With PBEsol on HSE06 geometries, we obtain for Cu$_{\mathrm{Ge}}$ in Ge (at the measured lattice, charge -1, spin 1, about C3v symmetry, nucleus: Ge with 1 Cu at 2.31 Å and 3 Ge at 2.45 Å, 2.31 Å from the atom with the most spin) (remark: the ground state is unsure; probably depends on the cell's size; sensitive to the k-mesh; rough, as it's sensitive to the k-mesh; the isotropic part lacks core polarization) an isotropic component of the germanium-73 hyperfine tensor of 2.83 MHz and a b(⁷³Ge) (hyperfine tensor with A∥ = a + 2b) of 0.06 MHz.
Calculations on the N$_{\mathrm{O}}$-Al$_{\mathrm{Ge}}$ complex in α-quartz GeO$_{2}$ (charge 0, spin 1, about C1 symmetry, nucleus: Ge with 3 O at 1.73 Å and 1 N at 1.88 Å, 1.88 Å from the atom with the most spin) with PBEsol on HSE06 geometries (remark: the isotropic part lacks core polarization) yield an isotropic component of the germanium-73 hyperfine tensor of 14.5 MHz and a b(⁷³Ge) (hyperfine tensor with A∥ = a + 2b) of 0.46 MHz.
With r2SCAN on HSE06 geometries, we obtain for Hg$_{\mathrm{Si}}$ in zinc-blende SiGe (space group F$\bar{4}$3m, no. 216) (an ordered alloy, charge -1, spin 1/2, about Cs symmetry, nucleus: Ge with 3 Si at 2.37 to 2.38 Å and 1 Hg at 2.63 Å, with the most spin) (remark: sensitive to the k-mesh; the isotropic part lacks core polarization) an isotropic component of the germanium-73 hyperfine tensor of -38.5 MHz and a b(⁷³Ge) (hyperfine tensor with A∥ = a + 2b) of -15.1 MHz.